amorphous Si3N4, surface groups: 4.3 NH2/nm² + 4.3 NH/nm², reaction N-H* + SiCl4 → N-SiCl3* + HCl, A = 1.16 nm², P = 10 Pa | transition-state theory on optB88-vdW//r²SCAN+rVV10 (remark: r2SCAN+rVV10 missed its lab check on sticking probabilities; its edge-sharing tetrahedra may be unusually reactive; one patch of a glass that a learned potential made; the adsorbed by-product has given its proton to another atom; the slab has a lower form) | log10(k_−1/s⁻¹) for the reverse step at 250 °C -0.9
α-Al2O3 (space group No. 167), V_O–Ge_Al center, charge -2, spin 1/2, about C1 symmetry, nucleus: Ge with 2 O at 2.13 to 2.41 Å and 2 Al at 2.34 to 2.36 Å, part of the defect and with the most spin | r²SCAN on HSE06 geometries | spin-up minus spin-down electron count in the atom's Voronoi cell 0.507 electrons
amorphous InGaZnO4, Ga atom (neighbours O at 1.79, 1.80 and 1.90 Å; H at 1.62 Å; nearest metal Zn at 3.00 Å; 1.62 Å from the defect) at an O vacancy holding two H (charge 0; as two H on metals; the missing O was bonded to 2 Ga and 1 Zn; nearest metals Ga at 1.7 Å, Ga at 1.9 Å, Zn at 2.0 Å, Zn at 3.8 Å and In at 3.9 Å) | DFT (r2SCAN) (remark: such values missed their lab check; a learned potential made the glass; the sign means little, as η is near 1) | gallium-71 quadrupolar coupling C_Q 17.1 MHz | asymmetry ηQ of the quadrupole coupling tensor 0.97
reaction Ni(CH2CHCH2)(Cp)* + H* → Ni(CH2CHCH2)* + CpH* on Si-terminated NiSi2(111) | harmonic transition-state theory on optB88-vdW//rev-vdW-DF2 (remark: the same calculation in rev-vdW-DF2 missed its lab check on barriers; the path may rise further; only an estimate, as no saddle converged) | log10 of the forward rate constant in site⁻¹ s⁻¹ at 200 °C and unit coverages 4.6 | log10 of the forward rate constant in site⁻¹ s⁻¹ at 300 °C and unit coverages 6.2 | log10 of the forward rate constant in site⁻¹ s⁻¹ at 400 °C and unit coverages 7.4 | log10 of the backward rate constant in site⁻¹ s⁻¹ at 300 °C and unit coverages -5.0
step in which adsorbed MoOCl4 and adsorbed SiH3 react to give adsorbed MoOCl3 and adsorbed SiH3Cl on Si-terminated Mo3Si(110) | rev-vdW-DF2 (remark: this method missed its lab check; further bonds break past the saddle) | activation barrier with respect to the separately adsorbed reactants 0.72 eV
amorphous In-Ga oxide (In:Ga = 3:1), O atom (bonded to 4 In; 2.67 Å from the defect) at an O vacancy holding one H (charge +1; as H on metal; the missing O was bonded to 4 In; nearest metals In at 2.0 Å, In at 2.4 Å, In at 2.5 Å, In at 2.6 Å and In at 3.2 Å) | LAK on r²SCAN geometries (remark: such values missed their lab check; a learned potential made the glass) | C_Q(¹⁷O) -2.68 MHz
interstitial C inside the layer in free-standing monolayer 1T-SnS2 | r²SCAN+rVV10 (remark: such values missed their lab check) | (+/2+) thermodynamic transition level above the valence band edge 0.80 eV | (+/2+) thermodynamic transition level below the conduction band edge 1.15 eV | charge-state transition energy E(+2/+1) on the absolute vacuum scale -6.31 eV
reaction RhCp(CO)2* + O* → RhCp(CO)* + CO2* on Rh(111) precovered with 5.1 O per nm², cell cross-section 1.57 nm^2 | harmonic transition-state theory on RPBE//rev-vdW-DF2 (remark: the barrier may be too high, as the path starts above the reactants' lowest state; may be too fast, as any rise to the separated fragments isn't counted) | log10 of the forward rate constant in site⁻¹ s⁻¹ at 200 °C and unit coverages -2.2 | log10 of the forward rate constant in site⁻¹ s⁻¹ at 300 °C and unit coverages 0.5 | log10 of the forward rate constant in site⁻¹ s⁻¹ at 400 °C and unit coverages 2.4
hydroxylated α-cristobalite SiO2(101) (4.9 OH/nm², single silanols), etch step (*O)2SiF2 + CF4(g) → (*O)SiF3 + *OCF3 (CF4 breaking the Si-O back bond; once the site has reacted with 1 HF), supercell cross-section 1.63 nm² | transition-state theory on r²SCAN+rVV10 (remark: this method missed its lab check on barriers) | common logarithm of the rate in s⁻¹ per empty site for crossing the barrier from the gas at 1 Torr and 25 °C -47.7 | common logarithm of the rate in s⁻¹ per empty site for crossing the barrier from the gas at 1 Torr and 250 °C -26.7 | common logarithm of the rate in s⁻¹ per empty site for crossing the barrier from the gas at 1 Torr and 600 °C -15.3 | log10 of the rate constant in s⁻¹ for reaction from the adsorbed state at 25 °C -41.3 | log10 of the rate constant in s⁻¹ for reaction from the adsorbed state at 250 °C -18.9 | log10 of the rate constant in s⁻¹ for reaction from the adsorbed state at 600 °C -6.9
In-Ga-Zn oxide (amorphous, 5:1:3 metal atomic ratio), O atom (neighbours Ga at 1.86 Å (which has 4 O), Zn at 1.98 Å (4 O), In at 2.19 Å (6 O), In at 2.21 Å (5 O); 3.99 Å from the defect) at an O vacancy (charge 0; the missing O was bonded to 3 In and 1 Zn; nearest metals In at 1.7 Å, In at 1.9 Å, Zn at 2.2 Å, In at 2.7 Å and In at 3.5 Å) | HSE06 ΔSCF on r²SCAN geometries (remark: not checked against measurements; a learned potential made the glass) | O 1s chemical shift in binding energy, referenced to the average of all O sites in the defect-free film 0.59 eV
amorphous Ga-Zn oxide (Ga:Zn = 1:1), O atom (bonded to 2 Ga and 1 Zn at 1.81 to 1.99 Å), defect-free, quenched sample 2 | HSE06 on r²SCAN geometries (remark: such values missed their lab check; a learned potential made the glass) | C_Q(¹⁷O) 6.24 MHz
supported Ru_4 cluster on bare c-TaN(100) with a distorted substrate, putative global minimum, unreacted with the surface | DFT (PBEsol) (remark: the same calculation in r2SCAN+rVV10 missed its lab check; a soft, vacancy-free slab, unlike the real crystal) | formation energy per atom relative to the bulk metal 1.78 eV | energy released per atom on forming the adsorbed cluster from free gas-phase atoms (positive if exothermic) 5.99 eV | energy required to break up into separate 2- and 2-atom clusters on the surface 0.99 eV
bare TiN(100), full inhibitor layer of pyridine (bound by pyridine → C5H4N* + ½ H2), 1.78 nm² cell, 4.5 molecules per nm² | optB88-vdW//r²SCAN+rVV10 (remark: r2SCAN+rVV10 missed its lab check on layers' densities and losses; its electronic state is in doubt) | total reaction energy of the layer divided by its number of molecules -0.81 eV | reaction energy of re-inserting the least stable molecule into the layer -0.57 eV
gaseous LaI2(OH)⁺, doublet, rearranged, cation of: hydroxodiiodolanthanum | ωB97X-D3(BJ) | distance between the closest pair of lanthanum and iodine atoms 2.976 Å | La–O distance 2.073 Å
P42/nmc-phase ZrO2 whose cation sites are 3.12% Sr and whose O sites are 1.56% vacant, the vacancies compensating the dopant, εxx = εyy = +2% referred to the polar phase's (111) plane, this phase's own lowest-energy orientation, one SQS realization, Zr31SrO63 | r²SCAN+rVV10 (remark: the tetragonal cell is distorted, and is tetragonal only on average) | average dynamical charge of Sr, Born (transverse) 2.63 e | average dynamical charge of Zr, Born (transverse) 5.36 e | average dynamical charge of O, Born (transverse) -2.68 e
the reaction Al(C2H5)3Cl* + Ti(CH3)Cl2* → Al(C2H5)2Cl* + Ti(C2H5)(CH3)Cl2* on Al-terminated Al3Ti(110) | RPBE//rev-vdW-DF2 (remark: this method puts whole depositions too far uphill) | reaction energy for separately adsorbed reactants and products -0.16 eV
the gas-phase reaction WCl5 + Si(NH2)4 → W(NHSi(NH2)3)Cl4 + HCl, second reactant: a molecular model of an amino group; surface modeled: silicon nitride | ωB97X-D3(BJ) (remark: the new group bends back onto the metal, which a surface may not allow) | ΔS_rxn at 298 K and 1 bar -26.0 J/(mol K) | reaction zero-point energy change ΔE_ZPE -6.2 kJ/mol
monoclinic ZrO2(-111) hydroxylated to 4.5 bridged OH groups/nm², surface O atom (bonded to Zr, and to Hf of the adsorbate; accepting an H bond from O; 0.4 Å above the adsorbate-free surface's top heavy atom) beside the adsorbed product of the step O-H* + Hf(NMe2)4 → O-Hf(NMe2)3* + HNMe2, surface coverage 0.75 nm⁻² | HSE06 ΔSCF on r²SCAN+rVV10 geometries (remark: its lab check passed, but had no case like this; the product may have lower forms) | O 1s binding energy (referenced to the vacuum level of the adsorbate-free surface, calibrated to one measured line) 534.42 eV | O 1s chemical shift referenced to the substrate's own O 1s line -0.22 eV
NEt3 adsorbed on amorphous Si2N2O with 1.7 NH2, 3.4 OH and 3.4 NH per nm², coverage 0.85 × 10¹⁴ cm⁻², molecular state | ωB97M-V//r²SCAN+rVV10 (remark: not checked against measurements; one small patch, and a learned potential made the glass; the surface is metastable, as it has a lower form) | adsorption energy (negative if bound) -0.85 eV
TS2 for cleavage of the Si–N bond of Si(NH2)(OH)2–N(SiH3)2 (silicon nitride cluster model) by aqueous H3PO4, 3 further explicit waters, etchant at 1 mol/L, associative path; at this point: H transfer | ωB97M-V/SMD//B3LYP-D4 | Si–N(leaving group) Wiberg bond index 0.53 | IAO-derived charge of the silicon center 1.82 e | charge of the departing N atom in the intrinsic atomic orbital basis -1.24 e
single Mo atom adsorbed on Ti(0001) | DFT (PBEsol) (remark: the program warned about an electronic state; functionals disagree on its spin) | nearest-neighbor Ti distance at the saddle point of the minimum-barrier hop 2.20 Å | perpendicular height at the transition state for the most favourable hop, referenced to the clean surface's highest atom 1.54 Å | abs(μ_spin) on the adatom (Hirshfeld, easiest-hop saddle) 0.01 Bohr magnetons
NH/PtSi(011), Si-terminated (axes b < a < c), cell cross-section 1.58 nm^2 | rev-vdW-DF2 (remark: the surface itself rearranges; at best metastable in rev-vdW-DF2; lies above a mixture of thinner and denser layers in rev-vdW-DF2; may be far too high, as forms that rebuild the surface were set aside) | Φ(θ = 12.7 nm⁻²) 4.24 eV | Bader net charge per adsorbed species (mean) at 12.7/nm² -1.21 e
COS adsorbed on clean Si(100)-(2×2), primitive cell, buckled dimers, coverage 0.85 × 10¹⁴ cm⁻², molecular state | rev-vdW-DF2//r²SCAN+rVV10 (remark: the same calculation in r2SCAN+rVV10 missed its lab check; partly dissociated, with a bond stretched by over 18%) | adsorption energy (negative if bound) -1.70 eV
zinc-blende GeSi (space group No. 216), point defect Y_Si, ordered compound, not a random alloy, M_tot(q = 0) = 1 μB, M_tot(q = -1) = 0 μB | hybrid DFT (HSE06) (remark: such energies were too low in their lab check) | vertical transition energy for radiative electron capture, initial charge state 0 0.60 eV | vertical optical ionization energy, electron to the conduction band, initial charge state -1 0.95 eV | vertical optical emission energy, defect to valence band, charge -1 before capture 0.15 eV | vertical excitation energy from the VBM to the defect level, initial charge state 0 0.49 eV
CSb3Zr5 (space group No. 193), r²SCAN geometry | DFT (PBEsol) | ballistic conductance per unit area across the (0001) plane 0.406 ×10¹⁵ S/m² | ballistic conductance per unit area across the (10-10) plane 0.251 ×10¹⁵ S/m² | ballistic conductance per unit area across the (11-20) plane 0.254 ×10¹⁵ S/m² | ballistic conductance per unit area across the (10-11) plane 0.358 ×10¹⁵ S/m²
amorphous In-Ga-Zn oxide (In:Ga:Zn = 1:1:2), O atom (bonded to 1 In, 1 Ga and 1 Zn at 1.81 to 2.16 Å), defect-free, quenched sample 1 | HSE06 on r²SCAN geometries (remark: such values missed their lab check; a learned potential made the glass) | C_Q(¹⁷O) 4.93 MHz
formation of TiBr3* and HBr* from TiBr4* and H* on Al-terminated γ-TiAl(110) | r²SCAN+rVV10//rev-vdW-DF2 (remark: the same calculation in rev-vdW-DF2 missed its lab check; only an estimate, as no saddle converged; the slab's lower magnetic state isn't used) | activation barrier with respect to the separately adsorbed reactants 2.18 eV
gas-phase reaction AsPh3 → AsPh2 + Ph | ωB97M-V//PBE0-D3(BJ) (remark: not checked against measurements) | bond dissociation enthalpy (BDE) at 298 K 308.7 kJ/mol | free energy change ΔG for the reaction at 298 K, 1 bar 249 kJ/mol | free energy change ΔG for the reaction at 500 K, 1 bar 205 kJ/mol | free energy change ΔG for the reaction at 700 K, 1 bar 162 kJ/mol
gas-phase EI fragmentation pathway ZnHBr + e⁻ → ZnH + Br⁺ + 2e⁻ | ωB97M-V//ωB97X-D3(BJ) (remark: not checked against measurements) | reaction threshold energy from thermochemistry at 0 K 15.72 eV
Cl on O's site in amorphous In-Ga-Zn oxide (In:Ga:Zn = 10:1:1), at an O site originally bonded to Ga at 1.84 Å, In at 2.04 Å, In at 2.14 Å, Fermi level at the conduction band minimum, against ½Cl2 and ½O2 | hybrid DFT (HSE06) (remark: a learned potential made the glass; not checked against measurements; one site in one model; the ion has left its site, so it's more like an interstitial near a neutral vacancy; includes a lasting rearrangement of the glass) | charged-state formation energy (q = -1) 2.59 eV
Li2PdSb (space group No. 216), r²SCAN geometry | DFT (PBEsol) | ballistic conductance per unit area across the (001) plane 0.631 ×10¹⁵ S/m² | ballistic conductance per unit area across the (110) plane 0.635 ×10¹⁵ S/m² | ballistic conductance per unit area across the (111) plane 0.660 ×10¹⁵ S/m²
tBuCOOH adsorbed on Mo(110), with half a layer of O in threefold hollows (2×1), coverage 0.89 × 10¹⁴ cm⁻², molecular state | r²SCAN+rVV10 | shortest adsorbate–surface O–Mo distance 2.22 Å | r_min(H···O), hydrogen bond O–H···O with adsorbate as H donor 1.45 Å | largest change in oxygen-hydrogen bond length on adsorption 0.073 Å | largest change in carbon-oxygen bond length on adsorption -0.071 Å | largest Δd(C-C) on adsorption -0.012 Å